Calculated properties

Ge-doped, O-deficient polar orthorhombic Pca2_1 ZrO2 with Ge on 6.25% of cation sites and uncompensated vacancies on 3.12% of O sites, stress-free, one quasi-random Zr30Ge2O62 cell, uniform polarization reversal with oxygen crossing the cation planes, through Pbcm
functional: DFT (LDA)
remark: not checked against measurements
activation barrier for ferroelectric switching: 119.6 meV per formula unit
total energy change on polarization reversal with the dopant configuration frozen: -2.2 meV per formula unit
spontaneous polarisation along c, taken as half the switched charge: 69.9 μC/cm2

wurtzite GaN alloyed with Y at 33.3% of the cation sites, stress-free, one quasi-random Ga32Y16N48 cell
functional: DFT (LDA)
remark: not checked against measurements
basal-plane static dielectric constant at fixed strain: 11.85
ε_zz (static, z ∥ c) at constant strain: 15.36